Calculated properties

At the MACE-MPA-0 (machine-learned potential) level, CsKIn2O2 in Cm shows a bulk modulus of 14 GPa.

At the AM05 level, Rb2SCl4 in I4/mmm shows a bulk modulus of 10 GPa.

According to PET-OMat-S (machine-learned potential), Co3Pd2Ni in Imma (remark: doubtful: it relaxed to a cell whose proportions differ from the given one's by over 8%) has a bulk modulus of 174 GPa.

At the HSE level, KB6 in Pm-3m shows a bulk modulus of 141 GPa.

At the GGA-PBEsol level, YbBr2 in Pnnm shows a bulk modulus of 24 GPa.

At the PET-MAD-S 1.6 (machine-learned potential) level, Ag2AlSbSe4 in Cmme shows a bulk modulus of 64 GPa.

At the EAM (force field) level, Au4Ag5 in I4/mmm shows a bulk modulus of 122 GPa.

According to LDA, NiAl2 in Fm-3m (lattice fixed to that of NiSi2) has a bulk modulus of 207 GPa.

At the GGA-PBEsol level, Ni5AgSe in P4/mmm shows a bulk modulus of 178 GPa.

At the r²SCAN level, UBi in Fm-3m (remark: doubtful) shows a bulk modulus of 52 GPa.

According to GGA-PBEsol, PbGeAs2O8 in C2/m has a bulk modulus of 70 GPa.

At the PET-OMat-S (machine-learned potential) level, Hf2IrSi2 in P4/mbm shows a bulk modulus of 178 GPa.

According to r²SCAN, Cs2AuBi in Cmcm has a bulk modulus of 13 GPa.

At the HSE level, MgPo in F-43m shows a bulk modulus of 32 GPa.

At the SevenNet-l3i5 (machine-learned potential) level, Cu9Se8 in Fm-3m shows a bulk modulus of 58 GPa.

According to EAM (force field), TaPt3 in Fm-3m has a bulk modulus of 197 GPa.